First-principles data

GGA-PBEsol predicts that the Σ41 (443)[1-10] symmetric tilt grain boundary in CsCl-type RuAl (remark: not checked against measurements) has a work of separation of 4.57 J/m².
r²SCAN predicts that Σ3 (771)/(113)[1-10] asymmetric tilt grain boundary in fcc Ir (remark: not checked against measurements) has a work of separation of 5.18 J/m².
RPBE gives the fcc Cu(111)/Cu(111) interface with 3 × 10¹⁴ N atoms/cm² between the two sides (listed from the bottom up, close-packed rows parallel, the two leads aligned) (remark: the same calculation in r2SCAN missed its lab check; an idealized interface) a work of separation (at the weakest cut) of 1.98 J/m².
r²SCAN gives a Σ = 17 [001] symmetrical tilt boundary on the (410) plane of b.c.c. W (remark: not checked against measurements) a work of separation of 5.63 J/m².
HSE gives the Σ5 (310)[001] symmetric tilt grain boundary in rutile TiO2 (remark: not checked against measurements; may depend on the cell's size) a work of separation of 0.56 J/m².
r²SCAN predicts that the Σ67(337)[1-10] symmetric tilt grain boundary of fcc Rh (remark: not checked against measurements; a lower structure may exist; the work of separation may be too high; may not be converged) has a work of separation of 4.16 J/m².
r²SCAN predicts that the (321) twin boundary of C11b-MoSi2 (remark: not checked against measurements) has a work of separation of 3.18 J/m².
HSE gives the (-111) twin boundary in β-Ga2O3 (remark: not checked against measurements; the cut leaves faces that lie above the crystal's plain ones) a work of separation of 1.74 J/m².